DFT results

Task: estimate the DFT (r2SCAN) result for ordered PtGe0.5Si0.5 in #11.
Answer: net magnetization 0.0 μB/atom

Q: What does DFT (r2SCAN) give for Rb7AgCrMo7Sb8O48 in #8?
A: The heat of formation is -1.9 eV per atom.